Simulation summary

With DFT-r2SCAN, we obtain for Zn impurity in IrSi (space group Pnma, no. 62) (element-rich limits at μi = μi(pure element) or where a vacancy formation energy reaches zero, other compounds neglected) (remark: this method missed its lab check) an activation energy for Si-vacancy-mediated diffusion at equilibrium under Ir-rich conditions, referenced to the most stable site of 2.82 eV and a Si-rich equilibrium activation enthalpy of diffusion via V_Si, with its most stable site as the zero of energy of 6.41 eV.